Computed values

Sn3Ge2Si (P3m1) by DFT (r2SCAN) → DOS within ~0.4 eV of EF 0.037 states/eV per atom
ScTiN2 (R-3m), neutral N vacancy, 28-atom cell by DFT-PBE → DOS within ~0.4 eV of EF 0.306 states/eV per atom
Zr2TaNb5N5 (Pmm2), neutral Zr vacancy (5-fold site), 26-atom cell by DFT-PBEsol → DOS within ~0.4 eV of EF 0.564 states/eV per atom
ordered In0.5Ga0.5Bi (R3m, no. 160), Se_Bi center (next to 3 Ga and 1 In), with 7.14% selenium by DFT-PBE → DOS within ~0.4 eV of EF 0.155 states/eV per atom
cubic perovskite FeSrO3 (Pm-3m, no. 221) by DFT (r2SCAN) → DOS within ~0.4 eV of EF 0.169 states/eV per atom, spin polarization near EF 13.24 %, highest spin magnetic moment among all atomic sites 3.370 Bohr magnetons [measured: ordered moment 2.7 μB (cubic perovskite, for Fe, 77 K, stoichiometric, helical order)]
Hf3Ta3BC5 (Cm) by DFT (r2SCAN) → DOS within ~0.4 eV of EF 0.245 states/eV per atom
W3Nb2C2N3 (P-6m2, no. 187), P_C center, site fraction 1/8 by r2SCAN+rVV10 → DOS within ~0.4 eV of EF 0.243 states/eV per atom
GaIn2Te3 (P-3m1, no. 164) by MS2 → DOS within ~0.4 eV of EF 0.389 states/eV per atom